First-principles data

otherwise hydrogen-terminated Si(110) surface, band of the bend of SiH bonded to Ge (mixed with the bend of H bonded to two Si; one mode per cell) at the reacting site after the step SiH2Cl* → SiH* + HCl(g) (at two bonded surface atoms (Ge-SiH2Cl and Ge-H)), 1.3 nm² cell by r²SCAN+rVV10 (remark: the product may have lower forms) → relative contribution of the named vibration to the band 67 %
Y,Si-codoped polar orthorhombic (Pca2_1) ZrO2 with Y on 6.25% and Si on 3.12% of the cation sites and compensating vacancies on 1.56% of the O sites, stress-free, one quasi-random Zr29Y2SiO63 cell, uniform polarization reversal through the tetragonal structure by DFT-r2SCAN (remark: the same calculation in r2SCAN+rVV10 missed its lab check; real films switch at far lower fields) → intrinsic coercive field from max. dE/dP along the path, forward switching 14.2 MV/cm, theoretical intrinsic coercivity from the steepest slope of the polarization-reversal path, backward 12.3 MV/cm
gas-phase electron-impact dissociative ionization TiO(OH)2 + e⁻ → OH⁺ + TiO(OH) + 2e⁻ by B2GP-PLYP-D3(BJ)//ωB97X-D3(BJ) (remark: not checked against measurements) → 0 K thermochemical threshold energy 18.34 eV
CH2 adsorbed on bare Rh(111), coverage 1.01 per nm², intact by RPBE (remark: at best metastable, as a reacted form is lower in r2SCAN+rVV10) → length of the shortest adsorbate-to-surface C-Rh bond 2.02 Å
amorphous SiO2 with 4.1 OH/nm², reaction C6H4N3* + H* → benzotriazole at a full inhibitor layer of benzotriazole (bound by benzotriazole + OH* → C6H4N3* + H2O; 2.1 per nm²), 1.45 nm² cell by transition-state theory on HSE06-D3(BJ)//r²SCAN+rVV10 (remark: r2SCAN+rVV10 missed its lab check on layers' densities and losses; one patch of a glass that a learned potential made; the saddle covers only part of the step; the slab has a lower form) → k_B T² d ln k_fwd/dT at 250 °C 1.88 eV, log10(k_f/s⁻¹) at 250 °C -5.2, log10(k_rev/s⁻¹) at 250 °C 12.7
Ni3Sb (Pmmn), with the a axis shorter than b by PBEsol + Boltzmann transport (remark: the same calculation in r2SCAN missed its lab check) → electron-phonon resistivity at 673 K along [100] 20.0 uOhm cm, phonon-limited electrical resistivity along b at 673 K 35.3 uOhm cm, electron-phonon resistivity at 673 K along [001] 27.1 uOhm cm, orientationally averaged phonon-limited resistivity at 673 K 26.1 uOhm cm
InGaZnO4 (amorphous, quench rate = 3 K/ps), In atom (bonded to 5 O; to 6 O without the defect; 2.57 Å from the defect) at an O vacancy holding two H (charge +2; as one H on metal and a hydroxyl; the missing O was bonded to 1 In, 1 Ga and 2 Zn; nearest metals Ga at 1.9 Å, Zn at 2.1 Å, Zn at 2.5 Å, In at 2.6 Å and Ga at 3.5 Å) by DFT-r2SCAN (remark: such values missed their lab check, which had only other elements; a learned potential made the glass; includes a lasting rearrangement of the glass) → ¹¹⁵In nuclear quadrupole coupling constant (C_Q) -436 MHz, EFG tensor asymmetry 0.51
amorphous HfO2 with 6.7 OH/nm², reaction SiMe2(NMe2)2 → SiMe2(NMe2)* + NMe2* (SiMe2(NMe2)2 = bis(dimethylamino)dimethylsilane), 1.19 nm² cell, gas at 10 Pa by transition-state theory on r²SCAN+rVV10 (remark: this method missed its lab check on sticking probabilities; one patch of a glass that a learned potential made; with estimated vibrations) → base-10 logarithm of the Arrhenius A factor for reaction from the adsorbed precursor state in s⁻¹ at 250 °C 11.0, log10 of the rate constant from the adsorbed state in s⁻¹ at 250 °C -1.9